DFT results

compound & symmetry & system & method & remark & result \\
\hline
amorphous In-Ga-O with In:Ga = 1:1 & - & In atom (bonded to 4 O at 2.05 to 2.13 Å), quenched sample no. 5, free of defects & LAK on r²SCAN geometries & such values missed their lab check, which had only other elements; a learned potential made the glass & C_Q(¹¹⁵In) 222 MHz \\
α-quartz GeO2 & P3121 & Al on Ge's site next to Y on Ge's site, charge -1, spin 1/2, about C1 symmetry, nucleus: Ge with 4 O at 1.71 to 1.75 Å, 3.58 Å from the atom with the most spin & PBEsol on HSE06 geometries & - & ⁷³Ge quadrupolar coupling constant 20.0 MHz; net spin within the atom's Voronoi cell 0.000 electrons \\
amorphous In-Ga-Zn oxide (In:Ga:Zn = 2:1:2) & - & In atom (bonded to 6 O; to 7 O without the defect; 3.52 Å from the defect) at interstitial H (charge -1; as H on metal; nearest metals Zn at 1.7 Å, Zn at 1.7 Å, In at 3.2 Å, In at 3.2 Å and Zn at 3.5 Å) & DFT-r2SCAN & not checked against measurements; a learned potential made the glass; usually not the lowest form at this charge; without the cell's charged background, about 0.2 eV higher per unit of positive charge; with the core hole its sign may differ & initial-state In 1s core-level binding energy shift relative to the In average in the defect-free film 0.05 eV; In 1s BE shift (initial state only, same atom, defective minus pristine) 0.11 eV \\
amorphous Ga-Zn-O with Ga:Zn = 1:2 & - & O atom (bonded to 2 Ga and 2 Zn; 1.85 Å from the defect) at an O vacancy holding one H (charge -1; as H on metal; the missing O was bonded to 3 Ga; nearest metals Ga at 1.5 Å, Ga at 1.9 Å, Ga at 2.0 Å, Zn at 2.5 Å and Zn at 3.4 Å) & DFT-r2SCAN & not checked against measurements; a learned potential made the glass; it may ionize in a larger cell; metals trap two of the electrons, and in HSE06 such forms are almost never as stable as charge +1; without the cell's charged background, about 0.2 eV higher per unit of positive charge; with the core hole its sign may differ & initial-state O 1s core-level binding energy shift relative to the O average in the defect-free film 0.01 eV; O 1s BE shift (initial state only, same atom, defective minus pristine) -0.18 eV \\